DFT results

LAK with a full core hole on r2SCAN geometries gives the mean spectrum of 64 random O atoms in amorphous InGaZnO4 (defect-free, 1 eV broadening, energy scale calibrated to ZnO's measured peak) (remark: not checked against measurements; a learned potential made the glass) a X-ray absorption cross section at the single peak of the oxygen K edge of 0.90 Mb.